First-principles data

Formula	Space group	Case	Theory	Remark	Result
CuAl2	I4/mcm	Br trapped at a vacancy of Al, Br next to 6 Al and 4 Cu	r2SCAN	not checked against measurements; the small cell strains the interstitial, raising its energy	binding energy Eb between the vacancy and the Br interstitial (zero-point vibrations omitted, positive if binding is favourable) 2.02 eV; vacancy trapping energy of interstitial bromine with zero-point correction (positive when trapping is favorable) 2.03 eV
TiSi2	Fddd	Br trapped at a vacancy of Si, Br next to 5 Ti and 9 Si	RPBE on rescaled r2SCAN geometries	not checked against measurements	binding energy Eb between the vacancy and the Br interstitial (zero-point vibrations omitted, positive if binding is favourable) 4.62 eV; vacancy trap binding energy for the bromine interstitial (attraction positive, r2SCAN ZPVE included) 4.62 eV